First-principles data

With rigid-ion Morse (force field), we obtain for ZnO in F-43m a relative energy vs. the wurtzite polymorph of 20.66 meV/atom.
Calculations on zinc-blende cadmium(II) sulfide in F-43m with r²SCAN yield a relative energy vs. the wurtzite polymorph of 2.68 meV/atom.
Calculations on rock-salt SiC in Fm-3m with rSCAN (remark: doubtful: it includes the strain energy of another functional's geometry) yield a relative energy vs. the wurtzite polymorph of 819.2 meV/atom.